DFT results

At the ωB97M-V//r2SCAN+rVV10 level, the reaction O-[C5H15N2Si]* + HfCl4 → O-HfCl3* + [C5H15N2Si]Cl at a full inhibitor layer of tris(dimethylamino)(methyl)silane (bound by SiMe(NMe2)3 + H* → SiC5H15N2* + C2H7N; 1.4 per nm²), less one molecule per cell, on amorphous SiO2 surface bearing 4.1 OH groups per nm² (slab cell with a surface area of 1.45 nm²) (remark: not checked against measurements; one patch of a glass that a learned potential made; the slab has a lower form) shows a transition-state energy (relative to the separated reactants) of 0.22 eV, an activation barrier (from the adsorbed state) of 1.81 eV, a reaction energy (from the separated reactants to the adsorbed products) of -0.67 eV and a reaction energy (from the separated reactants to the separated products) of 0.53 eV. At the RPBE//r2SCAN+rVV10 level, the etch step *NiF + *F → NiF2(g) (the Ni is an adatom, and takes F from the terrace) on (110) surface of NiAl with 4.3 terrace F per nm² (A = 0.92 nm² per surface cell) (remark: not checked against measurements; a higher saddle may lie on the way; the open-shell product is less sure) shows an overall barrier (largest rise from any state to a later one, desorption included) of 2.68 eV.